First-principles data

Q: What does optPBE-vdW give for Ba3RhC3N3 in P63/m (remark: doubtful: it includes the strain energy of another functional's geometry)?
A: The E_form is -0.7 eV atom⁻¹.

Task: estimate the DFT-r2SCAN result for Mg6S4TeSe in P1, #1.
Answer: E_form -1.5 eV atom⁻¹

Q: What does DFT-HSE06 give for the (100) face of potassium tin hydride KSnH in Ama2, #40 (7.0 Å thick layer)?
A: The theoretical Eg (direct) is 1.836 eV.

Task: estimate the DFT-HSE06 result for the Ti-Nb-Zn compound Ti2NbZn3 in P4/mmm, #123.
Answer: theoretical electronic band gap 0.0 eV

Q: What does DFT-PBEsol give for Ga substituting for Ge (site 2 of 2) in Sr2AuGe3 in Fmmm (1 in 12)?
A: The substitutional energy is 0.0 eV.

Task: estimate the DFT-PBEsol result for an oxygen atom occupying a fluorine lattice site (site 1 of 3) in NiBF5 in C2/c, #15 (1 out of 20) (remark: not the ground state).
Answer: net spin magnetic moment per cell 9 μ_B and largest local spin magnetic moment μ_spin 1.749 μ_B

Task: estimate the r2SCAN-L result for a neutral iridium-on-indium antisite defect in Ir-In compound IrIn2 in Fm-3m, #225 (supercell of 24 atoms).
Answer: density of states within about 0.4 eV of the Fermi energy 0.599 states/eV per atom

Q: What does DFT-PBEsol give for ordered FePd2Se1.5S0.5 in Cm, #8?
A: The avg. distance from Se to its 7 NNs is 2.560 Å and the avg. distance from S to its 7 NNs is 2.492 Å.

Q: What does M08-SO give for anti-bixbyite Mg3N2?
A: The theoretical width of the largest electronic gap close to EF is 5.376 eV and the theoretical E_LUMO − E_HOMO is 5.376 eV.
When it is measured, the band gap is 2.8 eV (anti-bixbyite).

Q: What does PET-OMat-S (machine-learned potential) give for a nickel atom occupying a palladium lattice site in cubic PdSe2 (1 out of 8)?
A: The substitutional energy is 0.2 eV.

Task: estimate the MS0 result for a neutral hafnium-on-indium antisite defect in Hf-Pt-In compound Hf6PtIn2 in P-62m, #189 (pure-element reservoirs, 27-atom supercell) (remark: doubtful: it includes the strain energy of another functional's geometry).
Answer: ΔEf 0.7 eV

Q: What does GFN1-xTB (tight binding) give for a neutral Pt vacancy (site 2 of 3) in ZrSnPt3Se10 in P3m1 (45-atom cell) (remark: doubtful: it relaxed to a cell whose proportions differ from the given one's by over 8%)?
A: The density of states within about 0.4 eV of the Fermi energy is 0.557 states/eV per atom.

Task: estimate the r2SCAN+SOC result for the (100) AgPSe surface in Pnma, #62 (6.1 Å thick layer).
Answer: workfunction 4.6 eV

Task: estimate the DFT (LDA) result for the (100) face of Sr-In compound SrIn8 in I4/mmm, #139 (4.9 Å thick layer).
Answer: workfunction 4.1 eV

Task: estimate the CAM-B3LYP result for an indium atom occupying a gallium lattice site (site 1 of 2) in gallium aluminum arsenide Ga3Al4As7 in I-4m2, #119 (1 out of 6).
Answer: theoretical width of the largest electronic gap close to EF 4.320 eV and theoretical E_LUMO − E_HOMO 4.320 eV

Task: estimate the DFT-HSE06 result for the (001) face of calcium tantalum nitride Ca3TaN3 in Cmcm, #63 (5.1 Å thick layer).
Answer: mean nearest-neighbour (NN) spacing 2.148 Å, slab thickness between the outermost nuclei 2.574 Å and minimum interatomic distance 1.932 Å